Si, substitutional gold atom (Au_{Si}), charge 0, spin 1/2, about C1 symmetry, nucleus: Si with 3 Si at 2.30 to 2.39 Å and 1 Au at 2.41 Å, 3.82 Å from the atom with the most spin by HSE06 (remark: not the lowest state that a search found; the ground state is unsure; rough, as it's sensitive to the k-mesh; the isotropic part lacks core polarization) → ²⁹Si Fermi contact term 49.8 MHz, axial component b of the ²⁹Si hyperfine tensor (A∥ = a + 2b) 9.52 MHz
zincblende Al0.75Sc0.25N with 16.7% Y cation substitution, cell and ions relaxed to zero stress, single Al28Sc12Y8N48 SQS cell by r²SCAN+rVV10 → effective CN of N 3.7, mean N bond length 1.981 angstrom
a-SiO2 with an OH site density of 4.1 sites/nm², reaction CCTBA → Co2(CO)5(C6H10)* + CO (CCTBA = dicobalt hexacarbonyl tert-butylacetylene), surface cell area 1.45 nm² by HSE06-D3(BJ)//r²SCAN+rVV10 (remark: not checked against measurements; its electronic state is in doubt; one patch of a glass that a learned potential made; the slab has a lower form) → reaction energy with the products still adsorbed, referenced to the separated reactants 0.27 eV, ΔE_r for non-interacting reactants going to non-interacting products 0.54 eV, energy of desorption of the volatile product 0.27 eV
wurtzite GaN with In on 16.7% of the cation sites, (0001) film at +3% biaxial strain, one quasi-random Ga40In8N48 cell, single domain by PBEsol (remark: not checked against measurements) → second-order elastic constant C11 268 GPa, second-order elastic constant C12 83 GPa, second-order elastic constant C13 82 GPa, second-order elastic constant C33 289 GPa, second-order elastic constant C44 85 GPa